Computed values

At the CHGNet 0.3.0 (machine-learned potential) level, InGaScAlO6 [R3, No. 146] (-0.5% axial strain in the [0001] direction) shows an elastic strain energy of 0.143 meV per atom and an axial stress under uniaxial loading (tensile positive) of -0.858 GPa.